Calculated properties

Calculations on a 2D sheet of arsenic(III) sulfide (+2% in-plane uniaxial strain perpendicular to the shortest lattice vector) with DFT-PBEsol yield an in-plane transverse strain of -0.740 %.